Compound  Space group  Case  Theory  Remark  Monte Carlo electron mobility along the field [cm²/Vs]
Si2S3  R-3  bands: hse06, direction: fastest, kelvin: 300, field: 20, length: 50  ensemble Monte Carlo (on r²SCAN's valleys corrected by HSE06)  -  41
GaP (gallium monophosphide)  P63mc  bands: hse06, direction: fastest, kelvin: 300, field: 100, length: 50  ensemble Monte Carlo (on r²SCAN's valleys corrected by HSE06)  with couplings borrowed from higher states  370